Calculated properties

1. orthorhombic Al1 Ga1 N1 P1 [Pmn21, #31], neutral gallium on the phosphorus site (Ga_P), 32 atoms per supercell: HSE06 hybrid DFT theoretical widest gap near the Fermi level 0.837 eV, theoretical gap between filled and empty levels 0.837 eV